As1 K1 Sn1 (space group P3m1, #156); RPA@r2SCAN; E_f: -0.46 eV/atom
Ge3 Si7 (space group Imm2, #44); PET-MAD-S 1.6 (machine-learned potential); E_f: 0.00 eV/atom
C2 Nb1 Ta2 W1 (space group P3m1, #156); DFT-r2SCAN; E_f: -0.54 eV/atom
Cd2 Hg1 Mg3 S6 (space group P3m1, #156); r2SCAN+SOC; E_f: -1.15 eV/atom
CaAc2O4 (space group I4/mmm); DFT (LDA); E_f: -3.38 eV/atom
Au1 Ca2 Zn3 (space group R-3m, #166); r2SCAN+SOC; E_f: -0.44 eV/atom
Cd1 Pt4 Sc2 Zn1 (space group Cmmm, #65); DFT-PBEsol (remark: doubtful: it relaxed to a cell whose proportions differ from the given one's by over 8%); E_f: -0.92 eV/atom
W2TaAl3 (space group Cmmm); DFT-r2SCAN; E_f: -0.10 eV/atom
Na2ZnGeSe4 (space group Pc); vdW-DF3-opt2 (remark: doubtful: it includes the strain energy of another functional's geometry); E_f: -0.74 eV/atom
Ta7 Zr1 (space group P4/mmm, #123); PET-OMat-S (machine-learned potential); E_f: 0.06 eV/atom
Sr2Cu3O5 (space group Cmmm); WC (remark: doubtful: it includes the strain energy of another functional's geometry); E_f: -1.54 eV/atom
AgCd2TlSe4 (space group I-42m); OFR2; E_f: -0.43 eV/atom
Al1 Cu1 Hg2 Te4 (space group I-42m, #121); DFT-r2SCAN; E_f: -0.30 eV/atom
CGe2Si5 (space group Pmm2); DFT-r2SCAN; E_f: 0.22 eV/atom
Ag2 Ge1 S4 Sr1 (space group I222, #23); DFT (LDA); E_f: -0.93 eV/atom
In4 S3 Te1 (space group Pm, #6); AM05 (remark: doubtful: it includes the strain energy of another functional's geometry); E_f: -0.39 eV/atom
Ag2 Cd1 S3 Se1 Sn1 (space group Cm, #8); PET-MAD-S 1.6 (machine-learned potential); E_f: -0.46 eV/atom
Pd1 V4 (space group Fmmm, #69); DFT-PBEsol; E_f: -0.10 eV/atom
La1 Sr1 (space group P-6m2, #187); DFT-HSE06 (remark: doubtful: it includes the strain energy of another functional's geometry); E_f: 0.16 eV/atom
Al5 Au1 La1 (space group P4/mmm, #123); DFT-r2SCAN; E_f: -0.34 eV/atom
Bi3 O2 S4 Sb1 (space group Cm, #8); MACE-MPA-0+D3(BJ) (machine-learned potential); E_f: -0.80 eV/atom
Ni2 Ti1 (space group Cmcm, #63); DFT-r2SCAN; E_f: -0.40 eV/atom
MgLu2O4 (space group Cmce); DFT-r2SCAN; E_f: -3.42 eV/atom
C2 In2 W1 Zr3 (space group P3m1, #156); PET-MAD-S 1.6 (machine-learned potential); E_f: -0.60 eV/atom